We ran r2SCAN+rVV10 on Rb2SiS4 (space group C2/m) and found that its electron mass (along b) is 1.2 m_e, its electron mass (at 14° from the normal to the bc plane) is 1.3 m_e and its electron mass (at 14° from c) is 4.8 m_e.
We ran DFT-r2SCAN on Na₄SiO₄ (sodium orthosilicate) (space group P1̄, #2) and found that its electron mass (at 17° from [1−10]) is 0.47 m_e, its electron mass (at 3° from [110]) is 0.49 m_e and its electron mass (at 17° from the normal to the ab plane) is 0.50 m_e.
When Tl3Al7S12 (space group P21) is calculated with DFT-r2SCAN, the electron mass (along b) is 1.7 m_e, the electron mass (along c) is 1.8 m_e and the electron mass (normal to the bc plane) is 4.4 m_e.
We ran DFT-r2SCAN on Na₂NpSnS₄ (space group P2/m, #10) and found that its electron mass (along b) is 2.8 m_e and its electron mass (at 8° from c) is 11 m_e.